First-principles data

rMS-RPBEl gives Bi2SnHf6 in #190 (remark: doubtful: it includes the strain energy of another functional's geometry) an energy relative to the P-62m order with 50% unlike pairs of 30.25 meV/atom.